A neutral vacant As site (Va_As) in rhombohedral ordered LiZnP0.5As0.5 in R3m (in-plane biaxial strain of +1.2%, (0001) orientation (pseudocubic {111}), 24-atom simulation cell, elemental phases as reference) was studied in PET-OMat-S (machine-learned potential), where its formation energy equals 2.70 eV.
Within GGA-PBEsol, a neutral O vacancy in WO3 in Pm-3m (32-atom cell, W-rich) (remark: doubtful) is found to have a formation energy of 0.61 eV.
Within GGA-PBEsol, a neutral vacant Li site (Va_Li) (12-fold site) in cubic Li15Si4 in I-43d (supercell of 38 atoms, under lithium-rich conditions) is found to have a formation energy of 1.61 eV.
Within optB86b-vdW, a neutral Ti vacancy in TiTaNbC3 in P3m1 (24-atom cell, from the pure elements) (remark: doubtful: it includes the strain energy of another functional's geometry) is found to have a formation energy of 6.60 eV.
A neutral Mg-on-Zn antisite (Mg_Zn) in tetragonal MgZn2O3 in I-4m2 (30-atom supercell at -2.4% equibiaxial strain parallel to (001), pure elements as reservoirs) was studied in SevenNet-l3i5 (machine-learned potential), where its formation energy equals -2.35 eV.
Within GGA-PBEsol, a neutral Hg-on-As antisite (Hg_As) (site 2 of 2) in rhombohedral Cu6Hg3As4S12 in R3 (pure-element reservoirs, 25-atom supercell) is found to have a formation energy of 0.88 eV.
Within PET-OMat-S (machine-learned potential), a neutral Cu-on-I antisite (Cu_I) in gamma-copper(I) iodide (supercell of 32 atoms, under copper-rich conditions) is found to have a formation energy of 2.74 eV.
Within GGA-PBE, the neutral Li interstitial (Li_i) in beta-silicon nitride in P6_3/m (supercell of 28 atoms, under silicon-rich conditions) (remark: doubtful) is found to have a formation energy of 2.24 eV.